First-principles data

When Mg3Hf2ZrN6 in C2/m is calculated with r²SCAN, the position of the strongest infrared absorption band is 297 cm-1, the integrated intensity of the strongest infrared absorption band is 6788 km/mol, the total IR intensity is 21522 km/mol and the maximum polar LO phonon wavenumber is 676 cm-1.
We ran r²SCAN on half-Heusler NbRuSb (at 600 K) and found that its cubic-to-harmonic force ratio in percent at classical thermal displacements is 17, its 100 × τ_4ph⁻¹/τ_total⁻¹ for heat-carrying modes is 7 and its percentage contribution of tunneling to thermal conductivity is 1.